First-principles data

compound & system & functional & calculated band gap [eV] \\
\hline
PdZrAs2 & (100)-cut slab, film thickness ~8 Å, plane indexed on the ordered lattice & HSE06 & 0.00 \\